{"compound": "Na2CdThTe4", "space_group": "P2/m, no. 10", "method": "PBEsol", "Debye temperature derived from elastic moduli [K]": 152.7}
{"compound": "Li4Ag4Se3S", "space_group": "Cm, no. 8", "method": "r2SCAN", "enthalpy of formation [eV/atom]": -0.77}
{"compound": "GaAsO4", "space_group": "I-4", "method": "TASK", "computed energy band gap [eV]": 5.40}
{"compound": "BaPtSn3", "space_group": "I4mm", "method": "r2SCAN+rVV10", "enthalpy of formation [eV/atom]": -0.77}
{"compound": "TiRhCu", "space_group": "C2/c, no. 15", "method": "HSE06", "Debye temperature derived from elastic moduli [K]": 346.1}
{"compound": "CaLa2SnO6", "space_group": "R3", "method": "PBEsol", "average electron effective mass [m_e]": 0.62}
{"compound": "TaRh2", "space_group": "Cmcm, no. 63", "system": "-1.2% biaxial strain in the (010) plane", "method": "r2SCAN+SOC", "average DOS within approximately ±0.2 eV of the Fermi level [states/eV per atom]": 0.627, "ΔE vs. the undeformed cell [meV per atom]": 5.302, "direction-averaged in-plane stress σ_ip (positive for tension) [GPa]": -4.750}
{"compound": "LaTaNbAu2", "space_group": "I-4m2, no. 119", "method": "HSE06", "average DOS within approximately ±0.2 eV of the Fermi level [states/eV per atom]": 0.954}
{"compound": "LaPdMnGe2", "space_group": "I-4m2", "system": "-1% biaxial strain in the (110) plane", "method": "SevenNet-0 (machine-learned potential)", "frequency of the lowest Γ-point optical mode (negative values denote imaginary frequencies) [cm-1]": 55.24}
{"compound": "NaLi2MoF6", "space_group": "R-3, no. 148", "method": "PBEsol", "C44 [GPa]": 22.57, "largest atomic spin magnetic moment [μ_B]": 1.917, "ν (Hill average)": 0.314, "longitudinal acoustic velocity (polycrystalline average) [km s⁻¹]": 5.025, "aggregate shear-wave velocity V_S [km s⁻¹]": 2.616, "Debye temperature derived from elastic moduli [K]": 380.2}
{"compound": "La3ZnGa2", "space_group": "P4/mmm", "method": "PBEsol", "enthalpy of formation [eV/atom]": -0.47}
{"compound": "Zn6SeO5", "space_group": "P31m, no. 157", "method": "r2SCAN", "average lattice thermal conductivity at 300 K [W/(m·K)]": 11.97, "in-plane (⊥ c) lattice thermal conductivity at 300 K [W/(m·K)]": 11.64, "κ_L along the c axis at 300 K [W/(m·K)]": 12.63, "κ_l,avg (300 K, no isotope scattering) [W/(m·K)]": 12.46}
{"compound": "NaCdPO4 (sodium cadmium phosphate)", "space_group": "I-4, no. 82", "system": "+3% biaxial strain in the (100) plane, other dimensions held", "method": "r2SCAN+D3(BJ)", "relative permittivity ε_r (electronic contribution, averaged over directions)": 2.417, "polarization-averaged long-wavelength refractive index": 1.555}
{"compound": "HgCd3O4", "space_group": "Pmmm, no. 47", "system": "+3% uniaxial strain along [010]", "method": "BEEF-vdW", "average volume per atom [Å³ per atom]": 14.4}
{"compound": "FeRh2In", "space_group": "P4/mmm, no. 123", "system": "at 9 GPa", "method": "PBEsol", "net spin moment [μ_B/atom]": 1.04}
{"compound": "KLi2VSe4", "space_group": "I-42m, no. 121", "method": "PET-MAD-S 1.6+D3(BJ) (machine-learned potential)", "C44 [GPa]": 10.36, "highest zone-center phonon frequency of the computed cell [cm-1]": 374.9, "ν (Hill average)": 0.315, "longitudinal acoustic velocity (polycrystalline average) [km s⁻¹]": 3.504, "aggregate shear-wave velocity V_S [km s⁻¹]": 1.823, "Debye temperature derived from elastic moduli [K]": 208.2}
{"compound": "Sr2Au2MgO2Se2", "space_group": "I4/mmm, no. 139", "method": "r2SCAN+D3(BJ)-ATM", "enthalpy of formation [eV/atom]": -1.76}
{"compound": "HfIrCo4", "space_group": "F-43m, no. 216", "method": "SevenNet-l3i5 (machine-learned potential)", "compression modulus [GPa]": 185}
{"compound": "Ba2Al3Si", "space_group": "P-6m2, no. 187", "method": "PBEsol", "enthalpy of formation [eV/atom]": -0.28}
{"compound": "BaAg2GaGe", "space_group": "I-4m2, no. 119", "method": "PBEsol", "C33 [GPa]": 79.95, "C44 [GPa]": 27.66, "unscreened plasma energy averaged over polarisation directions [eV]": 5.117, "ab-plane unscreened plasma frequency [eV]": 5.811, "intraband plasma frequency ω_p (E ∥ c) [eV]": 3.318, "ρ × λ (directional average) [10⁻¹⁶ Ω m²]": 13.21}
{"compound": "HgZn4Se4Te", "space_group": "Imm2, no. 44", "method": "Stillinger-Weber (force field)", "compression modulus [GPa]": 65}
{"compound": "zinc blende cadmium selenide", "system": "-3% biaxial strain in the (111) plane", "method": "r2SCAN", "ΔE vs. the undeformed cell [meV per atom]": 14.93, "direction-averaged in-plane stress σ_ip (positive for tension) [GPa]": -2.652}
{"compound": "MgZn3Se3Te", "space_group": "P3m1", "method": "v2-sregTM", "computed smallest valence-to-conduction band gap at the same k-point [eV]": 0.947}
{"compound": "RbVTe3", "space_group": "C222_1, no. 20", "method": "HSE06", "frequency of the lowest Γ-point optical mode (negative values denote imaginary frequencies) [cm-1]": 22.37}
{"compound": "NaIrS2", "space_group": "R-3m, no. 166", "method": "LDA+SOC", "average electron effective mass [m_e]": 0.38}
{"compound": "CuAgCdSiS2Te2", "space_group": "C2", "method": "rev-vdW-DF2", "average volume per atom [Å³ per atom]": 25.5}
{"compound": "Cd2HgS2Te", "space_group": "Imm2, no. 44", "system": "+3% biaxial strain in the (010) plane", "method": "HSE06", "frequency of the lowest Γ-point optical mode (negative values denote imaginary frequencies) [cm-1]": 32.55}
{"compound": "BaCaIn2Al2Te8", "space_group": "P422", "system": "-3% biaxial strain in the (001) plane", "method": "rSCAN", "ΔE vs. the undeformed cell [meV per atom]": 11.16, "direction-averaged in-plane stress σ_ip (positive for tension) [GPa]": -1.712}
{"compound": "Y3Cu2PdIn3", "space_group": "P-62m, no. 189", "method": "PBEsol", "compression modulus [GPa]": 91}
{"compound": "B5N3PAs", "space_group": "Imm2", "method": "SG4", "Debye temperature derived from elastic moduli [K]": 1161}
{"compound": "Y5Ag", "space_group": "P4/mmm, no. 123", "method": "PBEsol", "remark": "doubtful", "intraband plasma frequency ω_p (E ∥ c) [eV]": 2.150}
{"compound": "Sr3W2O9", "space_group": "R-3m, no. 166", "method": "MACE-MPA-0+D3(BJ) (machine-learned potential)", "compression modulus [GPa]": 123}